First-principles data

(110) cubic CaAuBi surface, terminated by CaAuBi over CaAuBi | r2SCAN+rVV10 | surface energy σ: 0.9 J/m^2
(11-2) Ba6Te2Se3S surface (C2/m, #12), terminated by Ba6Te2Se3S over Ba6Te2Se3S | r2SCAN+rVV10 | surface energy σ: 0.4 J/m^2
(001) La2RhGa surface (P21/m, #11), terminated by La over Ga | r2SCAN | surface energy σ: 0.9 J/m^2
(110) AgAuZn2 surface (Fm-3m, #225), terminated by AgAuZn2 over AgAuZn2 | r2SCAN | surface energy σ: 0.9 J/m^2
(110) Tl3NbSe4 surface (I-43m, #217), terminated by half a layer of Tl over Se | r2SCAN+rVV10 | surface energy σ: 0.3 J/m^2
Ho3Pt (Pnma), (010) surface, ending in Ho over HoPt | r2SCAN | surface energy σ: 1.1 J/m^2
(101) Sr3AlO4F surface (I4/mcm, #140), terminated by half a layer of O2F over Sr, O, SrAl, O, Sr, O2F and Sr | r2SCAN | surface energy σ: 0.9 J/m^2
(10-10) Na3Ca3GaP4 surface (P63mc, #186), terminated by Ca over 2 Na | r2SCAN | surface energy σ: 0.5 J/m^2
(20-1) dysprosium oxysulfate surface (C2/c, #15), terminated by 2 O over O | r2SCAN | surface energy σ: 0.8 J/m^2
(101) LaMnSiN surface (P4/nmm, #129), terminated by La over Mn | r2SCAN | surface energy σ: 1.5 J/m^2
(110) Zn4B6O12S surface (I-43m, #217), terminated by half a layer of B over 2 O | r2SCAN | surface energy σ: 1.5 J/m^2
(001) SrMnNiP2 surface (I-4m2, #119), terminated by half a layer of Sr over P | r2SCAN | surface energy σ: 0.8 J/m^2
(001) RuPS surface (P21/c, #14), terminated by P over S | r2SCAN | surface energy σ: 1.1 J/m^2
(0001) TmIr3B2 surface (P6/mmm, #191), terminated by half a layer of Ir over TmB2 | r2SCAN | surface energy σ: 2.3 J/m^2
(10-11) plutonium monosulfide surface (R-3m, #166), terminated by half a layer of S over Pu | r2SCAN | surface energy σ: 1.4 J/m^2
(010) MgMn2Se3 surface (Immm, #71), terminated by MgMn2Se3 over MgMn2Se3 | r2SCAN | surface energy σ: 0.4 J/m^2